Calculated properties

Compound  Symmetry  Case  Functional  Remark  Result
bare Co(0001)  -  ordered monolayer of the alcohol C12H26O (R-OH → RO* + ½ H2, R = dodecyl)  BEEF-vdW on rev-vdW-DF2 geometries  not checked against measurements; a small difference, which magnifies errors  ΔE per added molecule (3.81 → 4.76 molecules/nm², ΔE < 0 favorable) -0.6 eV; ΔE per added molecule (4.76 → 5.44 molecules/nm², ΔE < 0 favorable) -0.1 eV
amorphous Ga-Zn-O with Ga:Zn = 5:1  -  H atom (of a hydroxyl; nearest O at 0.973 and 2.10 Å; its O has Ga at 1.90 Å (which has 4 O), Ga at 1.91 Å (4 O)) at an O vacancy holding two H (charge +2; as one H on metal and a hydroxyl; the missing O was bonded to 2 Ga and 1 Zn; nearest metals Ga at 1.8 Å, Ga at 2.1 Å, Zn at 2.5 Å, Ga at 2.9 Å and Ga at 3.1 Å)  r2SCAN meta-GGA  such values missed their lab check, which had only other elements; a learned potential made the glass  ²H NMR quadrupolar coupling parameter C_Q 0.273 MHz; asymmetry parameter η of the electric field gradient tensor 0.09
gaseous MoMe3  -  name: trimethylmolybdenum  binary-encounter-Bethe (BEB) theory on G0W0 levels//ωB97X-D3(BJ)  not checked against measurements  maximum total electron-impact ionization cross section 17.2 Å²; energy of the electron-impact ionisation cross-section maximum 67 eV
hydroxylated α-Al2O3(1-102), with 4.1 terminal OH and 4.1 bridging OH per nm², after adsorbing 3.3 HF per nm²  -  removal of one surface atom as H2O(g), 1.22 nm² cell  r²SCAN+rVV10  not checked against measurements; an upper bound; the starting surface has a lower form  E_rem, lowest value among the sites found, any ligands sourced from the surface 1.78 eV
an Al dangling bond (backed by three N) with Si in place of the Al near the interface of Si3N4 on the polar faces of Al0.25Ga0.75N  -  0.7 Å into the Al0.25Ga0.75N from interface 1, the metal face, (0001), of Al0.25Ga0.75N against Si3N4  HSE06 hybrid DFT  one site in one model; the defect moves or rebonds away from this site  M_tot (spin) for charge state +2 0.00 Bohr magnetons; length of the shortest bond formed by the Si atom, with N, charge state +2 1.767 Å; intrinsic atomic orbital charge, Si atom, q = +2 1.46 e
SiH3CH3 adsorbate on the Co/Si-terminated CoSi2(110) facet  -  -  optB88-vdW//rev-vdW-DF2  the same calculation in rev-vdW-DF2 missed its lab check; some starts fell apart, so it may be short-lived  chemisorption or physisorption energy (negative if bound) -0.37 eV; formation energy relative to CH4(g), SiH4(g) and H2(g) -0.12 eV
the reaction H2O* → OH* + H* on Rh(111) precovered with 1.9 (Cp) per nm²  -  1.57 nm² cell  rev-vdW-DF2  not checked against measurements  energy of reaction with all species adsorbed separately -0.10 eV
melt-quenched amorphous InGaZnO4 (quench rate 3 K/ps)  -  hydroxyl's O at interstitial H (charge +1)  LAK ΔSCF on r²SCAN geometries  a learned potential made the glass; without the cell's charged background, about 0.2 eV higher per unit of positive charge; some sites include a lasting rearrangement of the glass  O 1s BE shift vs. the defect-free film's O mean (average of 33 sites) 1.39 eV; O 1s BE shift vs. the defect-free film's O mean (lowest of 33 sites) 0.85 eV; O 1s core-level shift (CLS) from the mean O 1s BE of the defect-free film, maximum across 33 sites 1.93 eV; average O 1s chemical shift for oxygen bonded to 2 In (3 sites, relative to the mean oxygen binding energy in the defect-free film) 1.26 eV; ΔBE(O 1s) vs. the defect-free film's O mean, avg. of the 5 sites bonded to 2 In + 1 Zn 1.67 eV; ΔBE(O 1s) vs. the defect-free film's O mean, avg. of the 4 sites bonded to 1 In + 1 Ga 1.20 eV
gaseous BH(iPr)2⁺  -  doublet, cation of: diisopropylborane  ωB97X-D3(BJ)  -  distance from the boron centre to a ligand hydrogen atom 1.185 Å; shortest B–C bond length (central atom to ligand) 1.608 Å; longest B(center)–C(ligand) distance 1.621 Å; carbon–boron–carbon angle 110 degrees; smallest carbon–boron–hydrogen angle 125 degrees; largest carbon–boron–hydrogen bond angle 126 degrees
hafnium  P63/mmc  substitutional Nb atom (NbHf)  PBEsol on r²SCAN geometries  not checked against measurements  Nb defect formation energy (reference: elemental bulk Nb) 0.59 eV
CH2OH* → HCHO* + H* on Al/Cu-terminated θ-CuAl2(101)  -  -  harmonic transition-state theory on optB88-vdW//rev-vdW-DF2  the same calculation in rev-vdW-DF2 missed its lab check on barriers  log10 of the forward rate constant in s⁻¹ at 200 °C 8.0; log10 of the forward rate constant in s⁻¹ at 300 °C 8.8; log10 of the forward rate constant in s⁻¹ at 400 °C 9.4; log10 of the reverse rate constant in s⁻¹ at 300 °C, per site at unit coverages 3.2
AlOs  Pm-3m  Mn on the Os site (MnOs), chemical potentials bounded by the elemental phases or spontaneous vacancy formation, competing compounds not considered  r2SCAN meta-GGA  not checked against measurements  solution energy of Mn under Os-rich conditions, relative to bulk Mn -0.23 eV; solution energy of Mn under Al-rich conditions, relative to bulk Mn -1.11 eV
[Pb(C10H12N2O8)]²⁻(aq)  -  roughly trigonal prismatic, singlet, ligand bound by 2 amine N and 4 carboxyl O; ligand, in any protonation state: ethylenediaminetetraacetate  ωB97M-V/SMD//B3LYP-D4 with 12 explicit outer waters  -  total outer-water charge (IAO) -0.58 e
α-cristobalite SiO2(101) with single silanols (one OH per surface Si) at 4.9 per nm²  -  reaction O-V(NEtMe)3* → O-VH(NEtMe)2* + MeN=CHMe (β-hydride elimination; following O-H* + V(NEtMe)4 → O-V(NEtMe)3* + HNEtMe; the grafted V is bonded to one O of the surface), surface cell area 1.63 nm²  transition-state theory on rev-vdW-DF2//r²SCAN+rVV10  not checked against measurements; the products lie above the transition state  log10 of the rate coefficient for crossing the barrier, in s⁻¹, at 100 °C -9.0; log10 of the rate coefficient for crossing the barrier, in s⁻¹, at 200 °C -4.5; log10 of the rate coefficient for crossing the barrier, in s⁻¹, at 300 °C -1.5; log10 of the rate coefficient for crossing the barrier, in s⁻¹, at 400 °C 0.6
CuAu-type As2GaIn  -  Si-Zn pair (SiGa–ZnGa), ordered alloy, lowest-energy configuration for each charge state  DD-r²SCAN  not checked against measurements  relaxation volume ΔV_rel of the 0 charge state -4.5 Å^3; formation energy sensitivity to equibiaxial tensile strain in the (001) plane for the defect with charge 0, ∂E_form/∂ε 16 meV/%; min. dE_f/dε over orientations (uniaxial stress ∥ [100], tetragonal cell, tensile ε > 0, q = 0) 7 meV/%; max. dE_f/dε over orientations (uniaxial stress ∥ [100], tetragonal cell, tensile ε > 0, q = 0) 8 meV/%
bare Si0.75Ge0.25(001)-2×1  -  gain peak (mostly the Si-H stretch of SiH2 bonded to two Si) in the infrared difference spectrum (after less before, reacting groups only, field normal to the surface, 20 cm-1 line width) of the step Si2H6(g) → Si2H5* + H* (at the two atoms of one dimer (bare Si and bare Si)), 2.4 nm² supercell  r²SCAN+rVV10  the product may have lower forms  harmonic frequency 2178 cm⁻¹